According to r2SCANh, orthorhombic Rb2Pd3S4 [Fmmm, #69] has a mean atomic volume of 24.9 Å3/atom. At the r2SCAN level, La2Ir [P-3m1] shows an E_form of -0.67 eV per atom.